Compound  Symmetry  System  Method  First inflection of the S K edge with a whole hole [eV]  First peak of the S K edge with a whole hole [eV]  Cross-section at the first peak of the S K edge with a whole hole [Mb]  Tallest peak of the S K edge with a whole hole [eV]
AgS2  Pa-3  element: S, hole: whole  r2SCAN, with a whole hole  2469.8  2471.5  0.248  2471.5